First-principles data

Compound & Case & Theory & Ionisation energy [eV] \\
\hline
beta-B$_{2}$O$_{3}$ & (010) surface, film 4.6 angstroms in thickness & HISS & 9.83 \\